First-principles data

* Zn5Pt6Zr in C2/m, monoclinic: HISS density of states within about 0.4 eV of the Fermi level 0.184 states/eV per atom
* InRh4Se8 in F-43m, cubic: r2SCAN+D3(BJ)-ATM density of states within about 0.4 eV of the Fermi level 0.535 states/eV per atom
* Au2Nb3 in I4/mmm, tetragonal, cobalt incorporated on the gold sublattice, 25% Co-doped: BEEF-vdW density of states within about 0.4 eV of the Fermi level 0.902 states/eV per atom
* Zr4C2SiSn in P-6m2, hexagonal: HSE06 density of states within about 0.4 eV of the Fermi level 0.284 states/eV per atom
* Cu5PdBaP2 in P4/mmm, tetragonal, neutral phosphorus antisite on the palladium site, 36-atom host supercell: AM05 density of states within about 0.4 eV of the Fermi level 0.397 states/eV per atom
* ZnTi3N in Cmcm, orthorhombic, carbon incorporated on the nitrogen sublattice, 1 out of 6: PBEsol density of states within about 0.4 eV of the Fermi level 0.716 states/eV per atom
* Rh2Zr in Pnma, orthorhombic: vdW-DF-cx density of states within about 0.4 eV of the Fermi level 0.702 states/eV per atom
* Hf2CSe in R3m, Mo substituting for Hf (site 1 of 2), 1 in 14: OFR2 density of states within about 0.4 eV of the Fermi level 0.252 states/eV per atom
* Zr2TaWC4 in P2/m, neutral Zr vacancy (site 1 of 2), 32-atom cell: HISS density of states within about 0.4 eV of the Fermi level 0.196 states/eV per atom
* TaW7 in P-4m2, neutral W vacancy (site 1 of 3), 32-atom cell: PBEsol density of states within about 0.4 eV of the Fermi level 0.637 states/eV per atom
* Al6Co5Fe in Cmmm, orthorhombic: r²SCAN density of states within about 0.4 eV of the Fermi level 0.278 states/eV per atom
* SnAg3 in I4/mmm, tetragonal: AM05 density of states within about 0.4 eV of the Fermi level 0.298 states/eV per atom
* Mo3TiS2Se6 in Cm, monoclinic, phosphorus incorporated on the sulfur sublattice (next to 1 Mo and 2 Ti), 1 out of 4: rVV10 density of states within about 0.4 eV of the Fermi level 0.393 states/eV per atom
* ZrCl, neutral chlorine vacancy in a sheet, 36-atom host supercell: PBEsol density of states within about 0.4 eV of the Fermi level 0.507 states/eV per atom
* A15 W3Si in Pm-3n, neutral Si vacancy, 32-atom cell: r²SCAN density of states within about 0.4 eV of the Fermi level 0.399 states/eV per atom
* Ca2Mg3Zn in R-3m, neutral O interstitial, 24-atom cell: BEEF-vdW density of states within about 0.4 eV of the Fermi level 0.593 states/eV per atom
* BaMnRhP2 in I-4m2: r²SCAN density of states within about 0.4 eV of the Fermi level 0.538 states/eV per atom
* NiAs-type AlP in P63/mmc, Bi substituting for Al, 1 in 24: LDA density of states within about 0.4 eV of the Fermi level 0.203 states/eV per atom
* Zr4NiCu in P4/mcc, neutral Cu-on-Zr antisite, 24-atom cell: HSE06 density of states within about 0.4 eV of the Fermi level 0.805 states/eV per atom
* ZnCo2Zr in P4/mmm, tetragonal: LDA density of states within about 0.4 eV of the Fermi level 0.354 states/eV per atom
* V4C2PS in P-6m2, hexagonal: optB88-vdW density of states within about 0.4 eV of the Fermi level 0.630 states/eV per atom
* Al2TaHf3C2 in P3m1, trigonal: r²SCAN density of states within about 0.4 eV of the Fermi level 0.308 states/eV per atom
* Sc6InAl5 in Immm, neutral Sc vacancy (next to 6 Al, 2 In and 6 Sc), 24-atom cell: mBEEF density of states within about 0.4 eV of the Fermi level 0.547 states/eV per atom
* Sn3Rh9Y3Si2 in P-62m, hexagonal, neutral silicon vacancy, 34-atom host supercell: HSE06 density of states within about 0.4 eV of the Fermi level 0.291 states/eV per atom